MgZnZr2Rh2 (space group Imma) / r²SCAN / mean Zn–neighbor distance (14 nearest neighbors) 2.932 Å